[optB88-vdW] Co4NiAl5 (P4/mmm): density of states within about 0.2 eV of the Fermi energy = 0.523 states/eV per atom
[HSE06] MnFeRhGe (F-43m): computed electronic band gap = 0.00 eV
[SevenNet-0 (machine-learned potential)] Mg4IrCu3 (P4/mmm) (remark: without LO-TO splitting): highest-frequency Γ mode without LO–TO splitting = 298 1/cm
[PBEsol] FePt6Ni (P4/mmm) (remark: doubtful): electron spin polarization in an energy window around EF = -24.23 %